gaseous FeF2(CO)4⁺, sextet, cation of: tetracarbonyldifluoroiron
functional: ωB97M-V//ωB97X-D3(BJ)
remark: a ground state's spin is unsure
electronic energy of the doublet state relative to the sextet state: 0.32 eV

gaseous MoCp, name: (cyclopentadienyl)molybdenum
functional: PBE0-D3(BJ)//ωB97X-D3(BJ)
electronic energy of the doublet state relative to the sextet state: 0.37 eV
electronic energy of the quartet relative to the sextet: 0.27 eV

gaseous Cr(CO)3⁻, sextet, anion of: tricarbonylchromium
functional: PBE0-D3(BJ)//ωB97X-D3(BJ)
remark: a ground state's spin is unsure
electronic energy of the doublet state relative to the sextet state: 0.26 eV

gaseous Mo(C4H6)⁻, sextet, anion of: (butadiene)molybdenum
functional: ωB97M-V//ωB97X-D3(BJ)
remark: the doublet is spin-contaminated, so the true gap may differ much; a ground state's spin is unsure
electronic energy of the doublet state relative to the sextet state: 0.13 eV

gaseous OsI2⁺, sextet, cation of: osmium diiodide
functional: B2GP-PLYP-D3(BJ)//ωB97X-D3(BJ)
remark: the doublet is spin-contaminated, so the true gap may differ much
electronic energy of the doublet state relative to the sextet state: 0.60 eV

gaseous MoMe(CO), name: carbonyl(methyl)molybdenum
functional: r2SCAN-D4//ωB97X-D3(BJ)
remark: the doublet is spin-contaminated, so the true gap may differ much
electronic energy of the doublet state relative to the sextet state: 0.48 eV

gaseous MoCl2(PMe3)⁻, sextet, anion of: dichloro(trimethylphosphine)molybdenum
functional: PBE0-D3(BJ)//ωB97X-D3(BJ)
remark: the doublet is spin-contaminated, so the true gap may differ much; a ground state's spin is unsure
electronic energy of the doublet state relative to the sextet state: 0.46 eV